Simulation summary

formula	symmetry	theory	result
La5AlSn2 intermetallic	I4/mcm	DFT (r2SCAN)	mean Bader charge (La) 1.02 e; mean Bader charge (Al) -1.87 e; mean Bader charge (Sn) -1.62 e
Zr3Co2RuGa3 intermetallic	P-62m	DFT (r2SCAN)	absorption of a small sphere in water (400 to 700 nm) 9.5 μm²/μm³; absorption of a small sphere in water (700 to 1350 nm) 4.5 μm²/μm³